CuGeAsTe (R3m), temperature: 300, mass of: Te, mass: 79.0; Boltzmann equation in the hybrid HSE06, with Te's mass set to 79 (remark: without scattering by electrons; metallic, and in good metals electrons carry most of the heat; the lattice part leaves out scattering by electrons, so may be too high); b-axis lattice thermal conductivity κ_lat at 300 K with mass substitution on one element (HSE06, phonon BTE): 12.06 W m⁻¹ K⁻¹; c-axis κL at 300 K (HSE06, phonon BTE, one element's mass modified): 10.71 W m⁻¹ K⁻¹
Y3InTe2 (No. 71), temperature: 300, mass of: Te, mass: 16.0; Boltzmann equation in the hybrid HSE06, with Te's mass set to 16 (remark: without scattering by electrons; metallic, and in good metals electrons carry most of the heat; the lattice part leaves out scattering by electrons, so may be too high); b-axis lattice thermal conductivity κ_lat at 300 K with mass substitution on one element (HSE06, phonon BTE): 23.68 W m⁻¹ K⁻¹; c-axis κL at 300 K (HSE06, phonon BTE, one element's mass modified): 7.37 W m⁻¹ K⁻¹
Sr2Ru3O8 (No. 12), temperature: 300, mass of: Sr, mass: 40.1; Boltzmann equation in the hybrid HSE06, with Sr's mass set to 40.1 (remark: without scattering by spins); b-axis lattice thermal conductivity κ_lat at 300 K with mass substitution on one element (HSE06, phonon BTE): 11.22 W m⁻¹ K⁻¹; c-axis κL at 300 K (HSE06, phonon BTE, one element's mass modified): 9.51 W m⁻¹ K⁻¹
Cs4IrO4 (No. 12), temperature: 300, mass of: Ir, mass: 40.0; Boltzmann equation in the hybrid HSE06, with Ir's mass set to 40 (remark: without scattering by spins); b-axis lattice thermal conductivity κ_lat at 300 K with mass substitution on one element (HSE06, phonon BTE): 0.85 W m⁻¹ K⁻¹; c-axis κL at 300 K (HSE06, phonon BTE, one element's mass modified): 0.62 W m⁻¹ K⁻¹